Calculated properties

| Crystal | Space group | Case | Method | Remark | Result |
|---|---|---|---|---|---|
| Ga3AlP4 | P-43m | Ag on Ga's site, an ordered alloy | DD-RSH-CAM | - | ZPL energy for electron capture by the -1 charge state 1.30 eV; Franck–Condon relaxation energy on electron trapping by the -1 charge state 0.18 eV; average phonon energy for electron capture in charge state -1 33 meV; lower bound on the Huang–Rhys factor S for electron capture in charge state -1 5.5; classical energy barrier to non-radiative electron capture by the defect in charge state -1 1.77 eV; vertical emission energy for radiative electron capture by the -1 state 1.12 eV |
| Al7N8Sc | #8 | niobium substitutional on scandium, alloy with an ordered atomic arrangement | r²SCAN with HSE06 band edges | - | no-phonon line energy for hole trapping by the defect in charge state +1 3.18 eV; structural relaxation energy after a defect of charge +1 captures a hole 0.75 eV; average vibrational quantum for hole capture by a center of charge +1 84 meV; lower bound to the Huang-Rhys S factor for hole capture at a centre in charge state +1 8.9; classical hole capture barrier (q = +1) 1.97 eV; FWHM at 300 K of the luminescence from hole capture by a centre of charge +1 0.62 eV |
| tetragonal BaO3Ti | #99 | interstitial nickel | HSE | the perfect host is probably unstable at 0 K; a lower state may be missing; this method missed its lab check on levels | ZPL energy for electron capture by the +3 charge state 2.70 eV; Franck–Condon relaxation energy on electron trapping by the +3 charge state 0.91 eV; average phonon energy for electron capture in charge state +3 73 meV; lower bound on the Huang–Rhys factor S for electron capture in charge state +3 12.5; classical energy barrier to non-radiative electron capture by the defect in charge state +3 0.88 eV; vertical emission energy for radiative electron capture by the +3 state 1.79 eV |
| luzonite AlAs4Ga3 | #215 | niobium substitutional on aluminum, alloy with an ordered atomic arrangement | HSE | - | ZPL energy for electron capture by the +1 charge state 1.29 eV; Franck–Condon relaxation energy on electron trapping by the +1 charge state 0.12 eV; average phonon energy for electron capture in charge state +1 27 meV; lower bound on the Huang–Rhys factor S for electron capture in charge state +1 4.4; classical energy barrier to non-radiative electron capture by the defect in charge state +1 2.87 eV; vertical emission energy for radiative electron capture by the +1 state 1.17 eV |